formula	space group	system	functional	result
PtRu₅	Pmmn	-	DFT-PBEsol	density of states within about 0.4 eV of the Fermi level 0.925 states/eV per atom
ThMn2	P63/mmc	no spin	DFT-PBEsol	density of states within about 0.4 eV of the Fermi level 1.862 states/eV per atom; energy relative to the ferromagnetic start 95.54 meV per Mn atom
Mg₂La	P6₃/mmc	-	DFT-PBEsol	density of states within about 0.4 eV of the Fermi level 1.099 states/eV per atom
Mo₅W₃N₈	C2/m	+1% uniaxial strain along [001]	DFT-PBEsol	density of states within about 0.4 eV of the Fermi level 0.444 states/eV per atom; energy relative to the unstrained cell 1.465 meV/atom; uniaxial stress, positive in tension 4.806 GPa